Simulation summary

crystal	space group	method	L* value	CIELAB a*	b* (CIELAB color)	CIELAB chroma C*
TaTiCAs	P-3m1, #164	DFT-r2SCAN	75	2	2	3
Sn2Pd8Ti	C2/m, #12	DFT-r2SCAN	84	-1	5	5
Zn8Au3La3	Immm, #71	DFT-r2SCAN	83	1	0.00	1
Sr3Au4Ge4	Immm	DFT-r2SCAN	75	-4	7	9
Zn4Au2Ca	P4_2/mnm, #136	DFT-r2SCAN	84	2	1	2
Ca2SnBi	P4/mmm	r2SCAN+rVV10	78	11	14	18
Ag2Pt7La3	R-3m, #166	DFT-r2SCAN	80	0.00	4	4
La4Au5Ge2	P2/m	DFT-r2SCAN	77	0.00	7	7
Ga2Zn4Sr	Cmmm, #65	DFT-r2SCAN	83	-3	-4	5
CrTiAs	P-62m, #189	DFT-r2SCAN	78	1	1	2
PtSbSe	P3m1	DFT-r2SCAN	83	-3	1	3
Ga3Ag7	C2/m, #12	DFT-r2SCAN	92	-1	5	5
UCoGa	P-62m	DFT-r2SCAN	80	1	2	2
NiSn	Pbam	DFT-r2SCAN	76	2	8	8
La4Rh7Ga6	Im-3m	DFT-r2SCAN	75	-1	-5	5
SnAu2La	Fm-3m, #225	DFT-r2SCAN	82	1	23	23
Bi3Pr5	P6_3/mcm, #193	r2SCAN+rVV10	68	3	-6	6
AuCuCaSr	Amm2, #38	DFT-r2SCAN	80	-8	5	9
AgPd3B	Amm2, #38	DFT-r2SCAN	78	-1	6	6
Ag2Ba3As4	C2/m, #12	r2SCAN+rVV10	67	0.00	-2	2
Sr2CaGaO	P4/mmm	r2SCAN+rVV10	67	-1	1	2
In3Ag2RhMg3	P-62m, #189	DFT-r2SCAN	82	2	-3	3
CuTc4Ti5	P4/mmm, #123	DFT-r2SCAN	79	0.00	-2	2
Ga6ZnAg3	P-3m1, #164	DFT-r2SCAN	93	0.00	0.00	0.00
Rh5B2	C2/c, #15	DFT-r2SCAN	83	2	3	3
RuHf3	Immm, #71	DFT-r2SCAN	78	0.00	2	2
Co3MnTi4	P4/mmm, #123	DFT-r2SCAN	78	1	-3	3
Ta2HfSb	Cmcm, #63	DFT-r2SCAN	75	2	3	4
In9Zn2Y3	Immm, #71	DFT-r2SCAN	85	1	-1	1
Ga8In3Ca3	Immm, #71	DFT-r2SCAN	85	1	-1	1
Au2BaGe2	I4/mmm, #139	DFT-r2SCAN	75	-2	-3	4
ZnAu6Sb	C2/m, #12	DFT-r2SCAN	85	2	4	4